Calculated properties

Task: estimate the r2SCAN+rVV10 result for C₂₈H₁₈N₆ (P1̄).
Answer: hole eff. mass (a direction) 1.6 m0, hole eff. mass (5° from [111]) 2.6 m0 and hole eff. mass (11° from [011̄]) 37 m0

Task: estimate the r2SCAN+rVV10 result for Na₂S₆Sn₂U (C2/m).
Answer: m_h* (∥ b) 0.80 m0, hole effective mass at 5° from the a axis 0.91 m0 and m* of holes at 5° from the normal to (001) 15 m0

Task: estimate the r2SCAN result for InRh₃S₂Sn (R3̄m).
Answer: ab-plane hole mass 0.25 m0 and hole effective mass along c 0.41 m0

Task: estimate the r2SCAN+rVV10 result for CH₇CuN₉ (C2/c).
Answer: hole eff. mass (a direction) 0.63 m0, m_h* (∥ b) 2.6 m0 and m_h* (⊥ ab plane) 40 m0

Q: What does r2SCAN+U give for CsF₄Mo (P2₁/c)?
A: The hole eff. mass (2° from bc-plane normal) is 26 m0.

Task: estimate the r2SCAN+rVV10 result for Br₅Cs₂NbSe (I4mm).
Answer: ab-plane hole mass 2.5 m0 and hole effective mass along c 0.96 m0

Task: estimate the r2SCAN result for BaO₈SiV₂ (P3̄).
Answer: ab-plane hole mass 3.1 m0 and hole effective mass along c 4.3 m0

Task: estimate the r2SCAN result for AuKN₄O₁₂ (P2₁/c).
Answer: hole effective mass m_h* at 14° from [001] 33 m0 and m_h* (∥ b) 42 m0